Simulation summary

Crystal, Case, Functional, Remark, "Segregation energy at the most stable site, relative to the most stable site in bulk Cu (negative = bound) [eV]"
tungsten at the Σ3 (111) coherent twin boundary with a [11̄0] tilt axis in fcc copper, 1.51 solute atoms per nm², PBEsol, the same calculation in r2SCAN missed its lab check; the solute's site lies off the boundary plane, -0.03